Simulation summary

According to HSE12, the Nb2Ni2GeSi(010) surface (space group Pmc21, orthorhombic) (film thickness 21.3 Å) has a workfunction of 4.1 eV.
According to DFT (r2SCAN), Mn3FeB4 (space group Pm) has a formation energy per atom of -0.4 eV atom⁻¹.